First-principles data

1. clean (100) surface of TiN, reaction [C6H5S]* + Mo(CO)6 → [C6H5S]Mo(CO)5* + CO at a full inhibitor layer of benzenethiol (bound by PhSH → C6H5S* + ½ H2; 2.8 per nm²), surface cell area 1.78 nm²: optB88-vdW//r2SCAN+rVV10 (remark: not checked against measurements; an unconfirmed saddle) ΔE‡ relative to the separated reactants 0.49 eV
2. amorphous HfO2 with 6.7 OH per nm², reaction C2H5S2* → C2H4S + S* + H* at a full inhibitor layer of 1,2-ethanedithiol (bound by ethanedithiol + OH* → C2H5S2* + H2O; 3.3 per nm²), 1.19 nm² cell: transition-state theory on ωB97M-V//r2SCAN+rVV10 (remark: r2SCAN+rVV10 missed its lab check on layers' densities and losses; one patch of a glass that a learned potential made; with estimated vibrations) base-10 logarithm of the forward rate constant in s⁻¹ at 250 °C -10.9